Simulation summary

Q: What does CHGNet 0.3.0 (machine-learned potential) give for CoMnB4 (Pmm2, #25) (+1.2% biaxial strain in the (001) plane)?
A: The mean atomic volume is 7.9 Å^3/atom.

Q: What does DFT-PBE give for AgCu2Sn (P3m1)?
A: The mean atomic volume is 16.4 Å^3/atom.

Q: What does PET-OMAD-S (machine-learned potential) give for NaNb4O5F (P4/mmm)?
A: The mean atomic volume is 12.8 Å^3/atom.

Q: What does DFT-r2SCAN give for FeVSb (F-43m, #216)?
A: The mean atomic volume is 15.9 Å^3/atom.